DFT results

Calculations on the etch step *GaCl2 + *O + HCl(g) → *GaCl2-Cl + *O-H (HCl splitting its H-Cl bond; once the site has reacted with 2 HCl) on clean amorphous InGaZnO4 surface (1.16 nm^2 surface supercell) with HSE06-D3(BJ)//r2SCAN+rVV10 (remark: not checked against measurements; one patch of a glass that a learned potential made) yield a binding energy of the reactant on the surface before reaction (negative if bound) of -0.82 eV.

Calculations on the reaction Si* + F* + SiH4(g) → SiH* + SiH3F(g) at a top Si atom (originally bonded to 3 O and 1 F) on α-cristobalite SiO2(101) with an F coverage of 4.9 nm⁻² (1.63 nm^2 surface supercell) with rev-vdW-DF2//r2SCAN+rVV10 (remark: not checked against measurements) yield a reaction energy of the ligand's uptake of 0.21 eV.